Computed values

We ran DFT (PBEsol) on the (110) facet of cubic BN (6.4 Å thick film) (remark: doubtful: it includes the strain energy of another functional's geometry) and found that its surface energy γ is 3.16 J/m2. When the (0001) facet of trigonal Ag$_{2}$In$_{3}$ (P$\bar{3}$m1) (5.8 Å thick film) is calculated with r2SCAN+D4 (remark: doubtful: it includes the strain energy of another functional's geometry), the surface energy γ is 0.60 J/m2. When the (11$\bar{2}$0) facet of trigonal Au$_{3}$AgIn (P3m1) (9.2 Å thick film) is calculated with PBE+D3(BJ) (remark: doubtful: it includes the strain energy of another functional's geometry), the surface energy γ is 1.04 J/m2. When the (110) facet of tetragonal SnGeTe$_{2}$ (P4/mmm) (12.2 Å thick film) is calculated with WC, the surface energy γ is 0.24 J/m2. When the (100) facet of orthorhombic PbSn (Pmma) (7.1 Å thick film) is calculated with DFT (PBEsol), the surface energy γ is 0.43 J/m2. When the (101) facet of γ-SnF$_{2}$ (P4$_{1}$2$_{1}$2) (8.6 Å thick film) is calculated with DFT-LDA (remark: doubtful: it includes the strain energy of another functional's geometry), the surface energy γ is 0.23 J/m2. We ran DFT (PBEsol) on the (11$\bar{2}$0) facet of rhombohedral InAlSb$_{2}$ (R3m) (8.9 Å thick film) and found that its surface energy γ is 0.53 J/m2. When the (001) facet of epsilon-FeSi-type NiSi (4.5 Å thick film) is calculated with DFT (PBEsol) (remark: doubtful: it includes the strain energy of another functional's geometry), the surface energy γ is 1.24 J/m2.